First-principles data

PbSc2S4 in Pnma, orthorhombic by HSE06 → calculated Eg 2.40 eV
AsTe2 in P21, monoclinic by r2SCAN+rVV10 → D(EF) with spin-orbit interaction 0.02 per eV per atom
Ba2GaAsN in P21/m by r2SCAN+rVV10 → Re(ε) at 633 nm 7.2, imaginary part of the relative permittivity at 633 nm 4.4
Ti2Ta3Ru in P63/mmc by r2SCAN → Ti 3d electron count per atom (filled states) 2.7, occupied Ti 3d band centre relative to EF -1.12 eV, Ta 5d electron count per atom (filled states) 4.1, occupied Ta 5d band centre relative to EF -2.05 eV, Ru 4d electron count per atom (filled states) 7.3, occupied Ru 4d band centre relative to EF -3.11 eV
YRhIrGe2 in P4/nmm, tetragonal by r2SCAN → Re(ε) at 633 nm -0.69, imaginary part of the relative permittivity at 633 nm 15
Cs2CdCrBr6 in I4/mmm by r2SCAN+U+rVV10 → electron mass m* in the basal (ab) plane 0.81 m_e, electron m* (∥ c) 0.30 m_e
HfZrCoNi in F-43m, cubic by r2SCAN → partial DOS of Hf 5d states at EF per eV and Hf atom 0.76, partial DOS of Zr 4d states at EF per eV and Zr atom 0.83, partial DOS of Co 3d states at EF per eV and Co atom 0.35, partial DOS of Ni 3d states at EF per eV and Ni atom 0.64
In3ICl2 in I4/mmm by r2SCAN+rVV10 → energy separation between the two highest valence bands 1.25 eV
Mg6AlSn in P4/mmm, tetragonal by r2SCAN (remark: metallic, and in good metals electrons carry most of the heat) → electronic thermal conductivity LσT at room temperature (Wiedemann–Franz) 94 W/mK, K/G 1.71, longitudinal wave speed cL 5.49 km/s, transverse speed of sound 3.14 km/s, average sound speed v_avg 3.49 km/s, Debye temperature θD 374 K, κL,min 0.85 W/mK
CsCeTe2 in R-3m, rhombohedral by r2SCAN+rVV10 (remark: Two compounds that might be among its lowest competing phases, Cs3Ce11Te18 (structure by analogy, space group C2/m, with 32 atoms in its primitive cell) and CsCe3Te5 (structure by analogy, space group Pnma, with 36 atoms in its primitive cell), went uncalculated, so the energy above the hull may be too low) → E above hull 0.0 meV/atom
C8H8Ag2N4O5S in P-1 by r2SCAN+rVV10 → bulk modulus K 38 GPa
V2Fe3 in I4/mmm, tetragonal by r2SCAN → partial DOS of V 3d states at EF per eV and V atom 0.65, partial DOS of Fe 3d states at EF per eV and Fe atom 0.40
La6FeAg2 in P21/c, monoclinic by r2SCAN → DOS at the Fermi level 1.07 per eV per atom
ordered Zr1.5Ti0.5Sb in Immm, orthorhombic by r2SCAN → volume per atom 21.7 Å^3/atom
BaCu2GaAl2 in Cmcm, orthorhombic by r2SCAN → reflectivity for light of wavelength 450 nm 57 %, reflectivity for light of wavelength 550 nm 58 %, reflectivity for light of wavelength 633 nm 59 %, reflectivity for light of wavelength 650 nm 58 %
Sc2CuGa3 in Fmmm, orthorhombic by r2SCAN → reflectance trough wavelength 480 nm, reflectivity at the dip 42 %
FrReF6 in R-3m, rhombohedral by r2SCAN → F-site Vzz 10.1 ×10²¹ V/m², EFG asymmetry parameter η at the F site 0.42
SrLaPt in P4/mmm, tetragonal by r2SCAN → reflectance trough wavelength 430 nm, reflectivity at the dip 29 %
Sr2Pd4Ge3Sb in P-4m2, tetragonal by r2SCAN → volume per atom 20.7 Å^3/atom
Fe4CoIr7 in P-3m1, trigonal by HSE06 → calculated Eg 0.00 eV
TiCoSi in Pnma by r2SCAN → DOS at the Fermi level 0.45 per eV per atom
PdPt9In2 in P4/mmm, tetragonal by r2SCAN → Re(ε) at 633 nm -13, imaginary part of the relative permittivity at 633 nm 25
Pd4Pt3Cu2 in C2/m, monoclinic by r2SCAN → hyperbolic window width 0.00 eV, ⟨ε2^inter⟩ (800–2500 nm) 59
IrTlPbH6 in P3m1 by r2SCAN shifted to the HSE06 gap → refractive index n (λ → ∞) 2.57, electronic part of the relative permittivity (εel) 6.63, optical constant n at 589 nm 2.79, birefringence Δn at long wavelengths 0.183, birefringence at 589 nm 0.197, Abbe's number 7.8
NiPt5 in P-62m, hexagonal by r2SCAN → D(EF) with spin-orbit interaction 1.21 per eV per atom, E_coh with spin-orbit coupling 5.02 eV per atom
Ba2Cu2Al in Immm by r2SCAN → magnitude of the Cu quadrupole coupling constant 18.9 MHz, frequency of the uppermost Cu NQR line 10.1 MHz, Al-site Vzz 1.53 ×10²¹ V/m², EFG asymmetry parameter η at the Al site 0.83, magnitude of the Al quadrupole coupling constant 5.43 MHz, frequency of the uppermost Al NQR line 1.48 MHz
BaNiPdSn2 in I-4m2 by r2SCAN → E_f -0.53 eV per atom
Ta3Mo2Fe in P4/mmm, tetragonal by r2SCAN → Ta 5d electron count per atom (filled states) 3.9, occupied Ta 5d band centre relative to EF -2.37 eV, Mo 4d electron count per atom (filled states) 5.4, occupied Mo 4d band centre relative to EF -2.19 eV, Fe 3d electron count per atom (filled states) 6.8, occupied Fe 3d band centre relative to EF -2.19 eV
Rb2NaMoF6 in Fm-3m by r2SCAN+U → average Bader charge of Rb 0.91 e, average Bader charge of Na 0.90 e, average Bader charge of Mo 2.14 e, average Bader charge of F -0.81 e
Ti3Ni3PdAs4 in Pm, monoclinic by r2SCAN → volume per atom 15.0 Å^3/atom
Pd2AuGa in P4/mmm, tetragonal by r2SCAN → partial DOS of Pd 4d states at EF per eV and Pd atom 0.23, partial DOS of Au 5d states at EF per eV and Au atom 0.089, partial DOS of Ga 4s states at EF per eV and Ga atom 0.047, partial DOS of Ga 4p states at EF per eV and Ga atom 0.34
CsUTaS6 in P312, trigonal by r2SCAN+rVV10 → Cs 5p electron count per atom (filled states) 6.0, DOS-weighted average of E − E_VBM over occupied Cs 5p states -7.34 eV, U 6d electron count per atom (filled states) 2.9, U 5f electron count per atom (filled states) 2.8, DOS-weighted average of E − E_VBM over occupied U 5f states -1.03 eV, Ta 5d electron count per atom (filled states) 3.5